Calculated properties

compound & space group & system & functional & DOS near EF (about ±0.4 eV) [states/eV per atom] \\
\hline
Sc₅Sn₃ & P6₃/mcm, no. 193 & - & mBEEF & 0.679 \\
HfZrGa2 & Cc & Pb substituting for Ga (next to 2 Ga, 3 Hf and 4 Zr), 1 in 16 & r²SCAN & 0.510 \\